* atomic N adsorbed on InP(100)-(2×2), ending in P dimers with one H each, coverage 0.72 per nm²: ωB97M-V//r2SCAN+rVV10 (remark: not checked against measurements; at best metastable, as a reacted form is lower in r2SCAN+rVV10) adsorption energy, defined as E(adsorbate/surface) − E(surface) − E(free adsorbate) -3.80 eV, adsorption energy per half N2 molecule consumed, free N2 as reference 1.20 eV
* one Cs atom on free-standing monolayer h-BN with a four-atom hole (one N and its three neighbours) whose 6 rim atoms each carry one H: HSE06+rVV10 on r2SCAN+rVV10 geometries (remark: the same calculation in r2SCAN+rVV10 missed its lab check) binding energy at the most stable site, relative to the free atom (positive = bound) 0.35 eV, saddle-point energy for permeation relative to the free atom 2.38 eV, relative energy of the deepest site (zero: adatom on pristine sheet) -0.07 eV, energy relative to an adatom on the pristine sheet at the transition state for passing through 2.66 eV
* intermediate in the aqueous cleavage of the Si-N bond of Si(NH2)2(OH)-NH2 (a cluster model of silicon nitride) by F⁻ with NH4⁺, 3 further explicit waters, etchant at 1 mol/L, its parts already together, associative path; at this point: adduct: B3LYP-D4/C-PCM silicon–nitrogen separation along the bond to the leaving group 2.022 Å, new Si–F bond length 1.709 Å, angle of the new bond relative to the bond to the leaving group 179 °
* initially bare bixbyite Y2O3(111) carrying 6.2 substitutional S per nm² on O sites, reaction O(surface) + 1/2 S2(g) → S(surface) + 1/2 O2(g), 1.94 nm² cell: HSE06//r2SCAN+rVV10 (remark: not checked against measurements; a rebuilt layer, which a real surface needn't reach) ΔE_r averaged over coverage from 0 to this value 1.69 eV